We ran PBEsol on monoclinic Hf2CN (space group C2/m, no. 12) and found that its density of states within about 0.4 eV of the Fermi level is 0.204 states/eV per atom.

When substitutional Sn on the As site in rhombohedral KCu4As2 (space group R-3m, no. 166) (1 in 8) is calculated with LDA, the density of states within about 0.4 eV of the Fermi level is 0.270 states/eV per atom.

When a neutral H interstitial defect in Zr2CS MAX phase (32-atom cell) is calculated with r2SCAN+rVV10, the density of states within about 0.4 eV of the Fermi level is 0.232 states/eV per atom.

When a 2D sheet of MnFeP2Te6 is calculated with LDA, the density of states within about 0.4 eV of the Fermi level is 0.730 states/eV per atom, the spin polarisation near the Fermi level is -25.69 % and the largest spin moment on one atom is 2.622 μB.

When substitutional Al on the Sn site in cubic ordered Sn0.375Si0.125Ge0.5 (space group P-43m, no. 215) (1 in 12) is calculated with LDA (remark: doubtful), the density of states within about 0.4 eV of the Fermi level is 0.124 states/eV per atom.

We ran PBEsol on eta2-AlCu (space group C2/m, no. 12) and found that its density of states within about 0.4 eV of the Fermi level is 0.197 states/eV per atom.

We ran PBE on monoclinic Mn2IrPt (space group C2/m, no. 12) (remark: not the ground state) and found that its density of states within about 0.4 eV of the Fermi level is 1.116 states/eV per atom, its spin polarisation near the Fermi level is 28.64 % and its largest spin moment on one atom is 1.936 μB.

We ran r²SCAN on substitutional Cr on the Ti site (site 2 of 2) in orthorhombic HfTi2VO8 (space group Cmm2, no. 35) (1 in 4) and found that its density of states within about 0.4 eV of the Fermi level is 0.046 states/eV per atom, its spin polarisation near the Fermi level is 68.17 %, its net spin moment of the cell is 4 μB and its largest spin moment on one atom is 2.354 μB.

We ran r²SCAN on a neutral Ti-site vacancy (site 2 of 2) in orthorhombic HfNbTi2O8 (space group Cmm2, no. 35) (24-atom cell) (remark: doubtful) and found that its density of states within about 0.4 eV of the Fermi level is 0.311 states/eV per atom and its spin polarisation near the Fermi level is -22.75 %.

We ran GFN1-xTB (tight binding) on monoclinic ordered Sn0.125Si0.875 (space group Pm, no. 6) and found that its density of states within about 0.4 eV of the Fermi level is 0.090 states/eV per atom.

When A15 Ti3Ir is calculated with optB88-vdW, the density of states within about 0.4 eV of the Fermi level is 1.284 states/eV per atom.

We ran PBE on substitutional Ga on the Sn site in cubic ordered Sn0.5Ge0.5 (space group F-43m, no. 216) (1 in 16) (remark: doubtful) and found that its density of states within about 0.4 eV of the Fermi level is 0.124 states/eV per atom.

When rhombohedral HfNb3C4 (space group R-3m, no. 166) is calculated with r²SCAN, the density of states within about 0.4 eV of the Fermi level is 0.304 states/eV per atom.

We ran r2SCAN+D3(BJ) on rhombohedral Bi15Sb (space group R3m, no. 160) (remark: doubtful) and found that its density of states within about 0.4 eV of the Fermi level is 0.129 states/eV per atom.

When Zn substituting for Al in CaAl2Si2 (space group P-3m1) (1 in 12) is calculated with PBE, the density of states within about 0.4 eV of the Fermi level is 0.161 states/eV per atom.

When fluorite-type CoSi2 (space group Fm-3m) is calculated with LDA, the density of states within about 0.4 eV of the Fermi level is 0.345 states/eV per atom.